First-principles data

[PBE0] monoclinic CaZnSiO4·H2O (Cc): magnetic moment per atom = 0.00 μB/atom
[r2SCAN+rVV10] monoclinic Hg24Cd8BTe32 (Cm), spin polarisation off: ΔH_f = -0.20 eV/atom
[r2SCAN+U] tetragonal GdVO4 (I4_1/amd): calculated energy gap E_g of the lithium-filled host = 1.33 eV
[DFT-r2SCAN] rhombohedral LuZrN2 (R-3m): magnetic moment per atom = 0.00 μB/atom